zinc-blende ZnS (space group F-43m), vacancy of S, net spin 0 μB at charge 0 and 1 μB at charge -1 | hybrid DFT (HSE06) | transition level above valence band (0/-1): 3.10 eV | transition level below conduction band (0/-1): 0.28 eV
monoclinic ZrO2 (space group P21/c), Cr on Zr's site, charge -2, spin 2, about C1 symmetry, nucleus: O with 1 Cr at 2.00 Å and 2 Zr at 2.00 to 2.10 Å, 2.0 Å from the atom with the most spin | hybrid DFT (HSE06) | isotropic ¹⁷O hyperfine coupling a: 3.02 MHz | axial ¹⁷O hyperfine coupling b (A∥ = a + 2b): 0.25 MHz | quadrupole coupling eQVzz/h of ¹⁷O: -0.61 MHz | field-gradient asymmetry η: 0.67 | net spin on the atom (in its Voronoi cell): 0.027 electrons | net s spin on the atom (in its PAW sphere): -0.002 electrons
amorphous oxide with a metal composition of In:Ga:Zn = 1:4:1, O atom (bonded to 2 Ga and 2 Zn at 1.87 to 2.20 Å), melt-quench model no. 4, without defects | DFT (r2SCAN) (remark: such values missed their lab check; a learned potential made the glass) | quadrupole coupling C_Q of ¹⁷O: -3.97 MHz | field-gradient asymmetry η: 0.16
α-cristobalite SiO2(101) slab bearing 4.9 single silanols (≡Si-OH) per square nanometer of surface, band of the bend of OH bonded to Hf and Si (one mode per cell) at the reacting site after the step O-HfCl3* + H2O2 → O-HfCl2(OOH)* + HCl (earlier: HfCl4 binds at O-H and loses Cl as HCl), supercell cross-section 1.6 nm² | DFT-PBEsol (remark: such values missed their lab check in r2SCAN+rVV10; the product may have lower forms) | harmonic wavenumber: 1234 cm-1
a-InGaO (In:Ga = 2:1), O atom (bonded to 3 In; 2.76 Å from the defect) (the higher in coupling of 2 such) at an O vacancy holding one H (charge +1; as H on metal; the missing O was bonded to 2 In and 1 Ga; nearest metals Ga at 1.9 Å, In at 2.1 Å, In at 2.2 Å, In at 3.4 Å and In at 3.6 Å) | HSE06 on r2SCAN geometries (remark: such values missed their lab check; a learned potential made the glass) | quadrupole coupling C_Q of ¹⁷O: 4.03 MHz
hydroxylated wurtzite ZnO(0001) (5.6 bridging OH/nm²), C atom (in C2H7GaNO; bonded to 3 H and N; one of 2 alike) of the adsorbed product of the step O-Ga(NMe2)2* + H2O → O-Ga(NMe2)(OH)* + HNMe2 (earlier: Ga(NMe2)3 monomer binds at O-H and loses NMe2 as HNMe2), θ = 0.92 nm⁻² | PBEsol ΔSCF on r2SCAN+rVV10 geometries (remark: not checked against measurements; the slab has an unscreened polarization field; the product may have lower forms) | core-level C 1s binding-energy shift (relative to C bonded to 3 H and N in gaseous Ga(NMe2)3): -2.26 eV
titanium substituting for indium near the interface of amorphous HfO2 on amorphous In3GaZn2O8, 0.9 Å into the amorphous In3GaZn2O8 from interface 2, at a site bonded to 6 O, Fermi level at the VBM of amorphous In3GaZn2O8, against hcp Ti and tetragonal In | HISS (remark: one site in one model; a hybrid's energy for a metal is a doubtful reference; not checked against measurements) | formation energy (charge +1): -7.31 eV | formation energy (charge 0): -4.01 eV
Al(CH3)2_ad on the mixed Al–Ni termination of NiAl(110) already covered by Ni adatoms at an areal density of 22.4 nm⁻², cell cross-section 0.94 nm^2 | rev-vdW-DF2 (remark: this method missed its lab check on clean surfaces; an adsorbed state may be short-lived) | formation energy (against Al(s), CH4(g) and H2(g)): -0.60 eV | change in adsorption energy from the clean surface (positive if weaker): -0.82 eV
dissociation step H2(a) → 2 H(a) over Ir(211) with a Cp ligand density of 2.2 nm⁻², cell cross-section 1.82 nm^2 | optB88-vdW//rev-vdW-DF2 (remark: not checked against measurements; it may split as it lands) | reaction energy (each species adsorbed separately): -1.01 eV
O vacancy with 2 added H atoms near the amorphous ZrO2/amorphous SiO2 interface, depth in a-ZrO2 = 1.2 Å, relative to interface 1 | DFT (r2SCAN) (remark: one site in one model; the defect moves or rebonds away from this site; a lower structure may be missing; the passivant doesn't stay bonded at the defect; a nearby site is lower; a lower state of another sort isn't counted; not checked against measurements) | passivation reaction energy (negative if exothermic) exchanging atoms with H2 molecules (Fermi level at mid-gap of amorphous ZrO2): 0.35 eV
the aqueous cleavage of the Si-N bond of Si(NHSiH3)F2-NHSiH3 (a cluster model of silicon nitride) by F⁻ with NH4⁺, 3 further explicit waters, etchant at 1 mol/L, its parts already together, an alternative to the lowest path found, associative path | ωB97M-V/SMD//B3LYP-D4 (remark: this method missed its lab check; ωB97M-V's Si-N barriers are far below those from measured etch rates) | Gibbs energy barrier at 25 °C (largest rise from the reactants or any minimum reached first): 58.3 kJ/mol
diamond cubic Si (space group Fd-3m), Bi on Si's site next to a vacancy of Si, charge -1, spin 1, about C3v symmetry, nucleus: Si with 3 Si at 2.34 to 2.36 Å, with the most spin, mean of 3 alike | hybrid DFT (HSE06) (remark: the isotropic part lacks core polarization) | principal ²⁹Si hyperfine value (smallest in size): -149 MHz | principal ²⁹Si hyperfine value (middle in size): -149 MHz | principal ²⁹Si hyperfine value (largest in size): -205 MHz
amorphous Si4O5N2 network, reaction Si-O + H2 → Si-H + H-O of one molecule with one Si-O bond, site selected as typical, Si–O distance 1.65 Å, first shell of 2 O and 2 N for the attacked Si and 2 Si for the leaving O, Si–O–Si = 139° | r2SCAN on r2SCAN+rVV10 geometries (remark: not checked against measurements; a learned potential made the glass) | energy of the molecule beside the bond before it reacts (relative to the free gas and the empty glass): 0.24 eV
aqueous-phase scission of the silicon–germanium bond in Si(GeH3)(OH)2-GeH3 (a molecular model for SiGe) by HF, 1 further explicit water, etchant at 1 mol/L, associative path | PBE0-D3(BJ)/SMD//B3LYP-D4 (remark: this method missed its lab check) | Gibbs energy of the reactant complex relative to the separated reactants (25 °C): 18.4 kJ/mol | Gibbs energy of the first transition state relative to the separated reactants (Si-F forms and 2 H transfers, 25 °C): 83.1 kJ/mol | Gibbs energy of the intermediate relative to the separated reactants (adduct, 25 °C): 59.1 kJ/mol | Gibbs energy of the second transition state relative to the separated reactants (Si-Ge breaks and H transfer, 25 °C): 78.4 kJ/mol | Gibbs energy of the product complex relative to the separated reactants (25 °C): -86.5 kJ/mol
bare InAs(110), surface In atom (bonded to 3 As, and to Cl of the adsorbate; 0.3 Å below the adsorbate-free surface's top heavy atom) beside the adsorbed product of the step HfCl4 → HfCl3* + Cl*, coverage 0.64 per nm² | r2SCAN+rVV10 (remark: the product may have lower forms) | shortest bond length In-As: 2.61 Å | longest bond length In-As: 2.77 Å | bond length In-Cl (to the adsorbate): 2.39 Å
Sn substituting for Al at the coincidence interface of Al-terminated θ-CuAl2(001) with TiN(001), one impurity atom per 0.72 nm², near-coincidence match of 1:4 surface cells, in-plane rotation 0°, misfit accommodated by straining TiN 0.3% and 0.3% | RPBE (remark: the same calculation in r2SCAN missed its lab check; an idealized interface, with no sites tried inside the TiN) | Rice-Wang change in the work of separation per solute atom (negative if embrittling) (solute on the TiN fracture surface): 0.49 eV
transition state of the gas-phase silylation Ir(cod)Cp + SiH4 → Ir(SiH3)(cod) + CpH, singlet path, step 1 of 2; cod: 1,5-cyclooctadiene | ωB97X-D3(BJ) | magnitude of the imaginary frequency: 169 cm-1 | total Hirshfeld charge on the first reactant's atoms: 0.03 e
TiN(100) (clean surface), surface N atom (bonded to 5 Ti, and to Ti of the adsorbate; level with the adsorbate-free surface's top heavy atom) beside the adsorbed product of the step TiCl3* → TiCl2* + Cl* (earlier: TiCl4 dissociates at its bond to Cl), θ = 0.86 nm⁻² | r2SCAN on r2SCAN+rVV10 geometries (remark: the product may have lower forms) | Bader charge of N (ground state): -1.83 e | Bader charge of N (with the core hole, counting its charge): -1.52 e
c-BN, C-Si pair (C_B–Si_B), most stable configuration of each charge state | DD-r2SCAN (remark: the pair may not be bound; not checked against measurements) | relaxation volume (charge +2, Fermi level at the valence band top): 5.9 Å³ | relaxation volume (charge +2, Fermi level at the conduction band bottom): 7.1 Å³ | slope of the formation energy with tensile biaxial strain in the (001) plane (charge +2, Fermi level at the valence band top, minimum over orientations): -246 meV/% | slope of the formation energy with tensile biaxial strain in the (001) plane (charge +2, Fermi level at the valence band top, maximum over orientations): -230 meV/% | slope of the formation energy with tensile strain under uniaxial stress along [110] (charge +2, Fermi level at the valence band top, minimum over orientations): -127 meV/% | slope of the formation energy with tensile strain under uniaxial stress along [110] (charge +2, Fermi level at the valence band top, maximum over orientations): -113 meV/%
InGaZnO4 (space group #10), Hf-vacancy pair (Hf_In–Vac_Ga), cation-ordered structure, In site coordinated by 6 O, average distance 2.19 Å, total magnetic moment 2 μB for q = 0 and 1 μB for q = -1 | HISS (remark: one charge is never the lowest (negative U); from an extrapolated curve; such barriers missed their lab check, and real ones can be far lower) | classical capture barrier from the configuration-coordinate curves (hole capture at charge -1): 0.08 eV
HF adsorbed on the F-precovered (16.9 nm⁻²), Si-terminated (112) surface of tetragonal MoSi2, cell cross-section 1.24 nm^2 | rev-vdW-DF2 (remark: the surface itself rearranges; the layer has a lower arrangement that the search missed; may include a further rebuilding of the surface) | F-H bond length within the adsorbate: 0.94 Å
gaseous AsCl2(NHtBu), name: (tert-butylamino)dichloroarsine | G0W0@ωB97X-D3(BJ)//ωB97X-D3(BJ) (remark: not checked against measurements) | binding energy of occupied level 18 (counted from the highest, with levels of like energy grouped): 22.8 eV | binding energy of occupied level 19 (counted from the highest, with levels of like energy grouped): 24.5 eV | binding energy of occupied level 20 (counted from the highest, with levels of like energy grouped): 24.7 eV | binding energy of occupied level 21 (counted from the highest, with levels of like energy grouped): 25.8 eV | binding energy of occupied level 22 (counted from the highest, with levels of like energy grouped): 28.3 eV
orthorhombic (Pca2_1) HfO2(001) ferroelectric capacitor with Ti-terminated TiN(111) electrodes at zero bias, 8 cation planes thick, rock-salt TiN strained to fit the film, abrupt single-domain model, polarization counted from cubic fluorite, with 1/2 O added for each outermost cation at its top interface, at the bottom electrode | spin-polarized r2SCAN+rVV10 on geometries relaxed without spin (remark: the same calculation in r2SCAN+rVV10 missed its lab check; includes any change in the interface's bonding) | change in the electron barrier on polarization switching (pointing away from the electrode minus toward it): -0.28 eV
H-occupied O vacancy in amorphous In-Sc oxide with In:Sc = 5:1, averaged across sites, EF at the CBM, relative to half the O2 and half the H2 energies | HSE06 (relaxed in HSE06) (remark: a learned potential made the glass; not checked against measurements) | formation energy (charge +1): 3.21 eV